According to r²SCAN, Pt2CuAl (space group I4/mmm) has a volume of 13.8 Å³/atom.